Simulation summary

According to a mean-field microkinetic model on RPBE//rev-vdW-DF2 (worse than guessing on published processes), thermal ALD of IrAl on Al/Ir-terminated IrAl(110) from Ir(EtCp)(cod), then Al(N(CH3)2)3, then H2 (doses: 10 Pa for 2 s then 100 Pa for 10 s then 100 Pa for 10 s, with 5 s purges, cod: 1,5-cyclooctadiene) (remark: this model missed its lab check; the model has no sink for the precursor's carbon, so any that stays limits growth; no growth of IrAl, with solid AlN favoured; that may be false, as this functional puts deposition too far uphill; not yet steady) has a net growth per cycle of aluminum at a deposition temperature of 400 °C of 0.015 atoms/nm² and a net growth per cycle of iridium at a deposition temperature of 400 °C of 0.00 atoms/nm². According to ωB97M-V//r2SCAN+rVV10, a full inhibitor layer of aniline (bound by aniline + OH* → C6H6N* + H2O) on amorphous HfO2 with 6.7 OH per nm² (1.19 nm² cell, 4.2 molecules per nm²) (remark: r2SCAN+rVV10 missed its lab check on layers' densities and losses; one patch of a glass that a learned potential made; the full layer is unfavourable at 200 °C and 100 Pa) has a mean reaction energy per molecule of 0.28 eV and a reaction energy of re-inserting the least stable molecule into the layer of 0.54 eV. According to ωB97M-V//r2SCAN+rVV10, TaF5 on α-quartz SiO2(0001) with 9.7 geminal silanols per nm² (adsorbed without dissociation, 0.70/nm²) (remark: the same calculation in r2SCAN+rVV10 missed its lab check; counts from the monomer, though the vapour can be largely dimers) has an Ead (negative values indicate attraction to the surface) of -1.24 eV. According to r²SCAN, an extra Bi atom in amorphous Si3N4 (charge +2, mean over cells' lowest sites) (remark: a learned potential made the glass; the guest binds to a flaw of the glass in some cells) has a Bader charge of Bi of 1.21 e and a total magnetization of 1 μ_B. At the HSE06 ΔSCF on r2SCAN geometries level, an In atom (neighbours O at 2.08, 2.13, 2.15, 2.21, 2.21 and 2.25 Å; nearest metal Ga at 2.82 Å) in amorphous 1:4:1 indium-gallium-zinc oxide (melt-quench model no. 2, without defects) (remark: not checked against measurements; a learned potential made the glass) shows an In 3d XPS binding energy shift vs. the mean over In atoms in the defect-free film of -0.28 eV. According to transition-state theory on r2SCAN+rVV10, the reaction Mo(PhEt)2 → C16H19Mo* + H* (by C-H scission; Mo(PhEt)2 = bis(ethylbenzene)molybdenum) at a full inhibitor layer of 3-hexyne (bound by hexyne → C6H9* + ½ H2; 3.4 per nm²), less one molecule per cell, on clean W(110) surface (1.48 nm² supercell, gas pressure 10 Pa) (remark: not checked against measurements; a structure isn't fully relaxed; assumes that the H is carried off; with estimated vibrations) has a log10 of the net turnover frequency in s⁻¹ at 150 °C, neglecting competing reactions of 3.2, a log10 of the net turnover frequency in s⁻¹ at 250 °C, neglecting competing reactions of 2.1 and a log10 of the net turnover frequency in s⁻¹ at 350 °C, neglecting competing reactions of 1.3. According to r2SCAN+rVV10//rev-vdW-DF2, the reaction HCl* + O* → OH* + Cl* on Ni/Si-terminated NiSi(111) precovered with 10.4 O per nm² (surface cell area 1.16 nm²) (remark: the same calculation in rev-vdW-DF2 missed its lab check on clean surfaces' barriers; the layer has a lower arrangement that the search missed; the surface itself rearranges; the layer rearranges into a higher form than its reference, and a lower one may exist; the search may have missed a lower arrangement of the layer; may include a further rebuilding of the surface; it binds differently on the clean surface; the top lies below the separated reactants or products) has a change in transition-state energy from the clean surface, with both energies relative to the gas of -0.57 eV. At the PBEsol + Landauer transport level, Sn on the Ni site at the Σ3 (112)[1-10] symmetric tilt grain boundary of CsCl-type NiAl (2.49 solute atoms/nm²) (remark: the same calculation in r2SCAN missed its lab check on pure metals' clean boundaries; the solute changed the boundary's structure; may not be converged) shows a change in specific resistance relative to the clean grain boundary of 0.136 fΩ m², a specific resistance of 0.417 fΩ m², a mean electron reflectivity of 30.4 % and an area-normalized Landauer conductance of 0.7304 ×10¹⁵ S/m². According to rev-vdW-DF2, TiBr4 on Ir(111) with one fcc-hollow O per four surface Ir atoms in a (2×2) arrangement (coverage 0.98 per nm², reacted: split into TiBr3 (on Ir and O) and Br (on Ir), 1 Br-Ti bond opened) (remark: not checked against measurements; other products may be lower) has a reactive adsorption energy from the gas (negative if exothermic) of -3.12 eV. According to LAK on r2SCAN geometries, an O atom (bonded to 2 Ga and 1 Zn; to 2 Ga and 2 Zn without the defect; 2.80 Å from the defect) at an O vacancy (charge 0; the missing O was bonded to 1 Ga and 2 Zn; nearest metals Ga at 1.5 Å, Zn at 1.6 Å, Zn at 2.6 Å, Ga at 2.9 Å and Zn at 3.7 Å) in amorphous 1:3:6 indium-gallium-zinc oxide (remark: such values missed their lab check; a learned potential made the glass; includes a lasting rearrangement of the glass) has a C_Q(¹⁷O) of 3.93 MHz. According to r2SCAN with half a core hole, an O atom (of a hydroxyl; neighbours In at 2.19 Å (which has 6 O), In at 2.21 Å (6 O), In at 2.26 Å (6 O); H at 1.021 Å; 1.02 Å from the defect) at interstitial H (charge +1; as a hydroxyl; nearest metals Ga at 2.5 Å, Ga at 2.6 Å, In at 2.6 Å, In at 2.7 Å and In at 2.7 Å) in amorphous InGaZnO4 quenched at 3 K/ps (spectral broadening 1 eV, measured ZnO peak used as the energy calibration standard) (remark: not checked against measurements; a learned potential made the glass) has an O K-edge absorption cross section at the 1st of 4 peaks of 0.68 Mb, a cross section at the 2nd of 4 maxima in the O K-edge NEXAFS of 1.07 Mb, a photoabsorption cross-section σ at the 3rd of 4 O K-edge peaks of 1.43 Mb and an O K-edge NEXAFS peak height (absolute cross section, 4th of 4 peaks) of 0.46 Mb. According to PBEsol on rescaled r2SCAN geometries, a free-standing [100] nanowire (d = 0.46 nm) of tungsten disilicide (I4/mmm) (W2Si2 per period, 4 atoms in total) (remark: not checked against measurements; the relaxation wasn't fully converged) has an E − E_bulk per atom (0 K, μ of excess atoms set to that of metallic W) of 2.156 eV atom⁻¹ and an excess energy normalised by nominal surface area (T = 0 K, extra atoms referred to tungsten metal) of 2.97 J m⁻².